Calculations on tetragonal La₂Ni₃RhSi₄ [P4̄m2] with r²SCAN yield a formation energy of -0.86 eV/atom.
Calculations on orthorhombic CoAu₂Zn₈ [Immm] with r²SCAN yield a sizes of spin moments (with spin-orbit coupling, Co) of 1.48 μB.
Calculations on Y3GaN2 [P63/mmc] with r²SCAN yield a field gradient Vzz (Ga) of -20.5 ×10²¹ V/m², a field gradient's asymmetry (Ga) of 0.00, a quadrupole coupling size (Ga) of 84.8 MHz, a highest NQR line (Ga) of 42.4 MHz, a field gradient Vzz (N) of 0.21 ×10²¹ V/m² and a field gradient's asymmetry (N) of 0.00.
With r²SCAN, we obtain for rhombohedral Cu₃Zn₂ [R3̄m] a unscreened plasma energy of free electrons of 8.83 eV, a least unscreened plasma energy over polarisations of 8.72 eV, a lowest plasmon of 11.50 eV, a plasmonic quality −ε1/ε2 at 633 nm of 2.1, a sunlight absorbed by an opaque piece of 20 % and a daylight through a 10 nm film of 36 %.
Calculations on hexagonal Y₄Co₁₆B₃C [P6̄m2] with r²SCAN yield a magnetic moment of 0.72 μB/atom.
Calculations on orthorhombic LaPt [Cmcm] with r²SCAN (remark: metallic, and in good metals electrons carry most of the heat) yield an electronic thermal conductivity by Wiedemann Franz at 300 K of 40 W/(m K), a bulk over shear modulus of 4.18, a longitudinal sound speed of 3.28 km/s, a transverse sound speed of 1.40 km/s, a mean sound speed of 1.58 km/s, a Debye temperature of 160 K and a minimum lattice thermal conductivity of 0.39 W/(m K).
With r²SCAN, we obtain for orthorhombic YAg₂F₆ [Immm] an interband ε2 (0.5 eV) of 1.1, an interband ε2 (0.75 eV) of 0.76, an interband ε2 (1 eV) of 0.38, an interband ε2 (1.25 eV) of 0.28, an interband ε2 (1.5 eV) of 0.28 and an interband ε2 (2 eV) of 0.06.
Calculations on orthorhombic WNi₃Rh₄ [Pmma] with r²SCAN yield a mean Bader charge (W) of 1.06 e, a mean Bader charge (Ni) of 0.12 e and a mean Bader charge (Rh) of -0.35 e.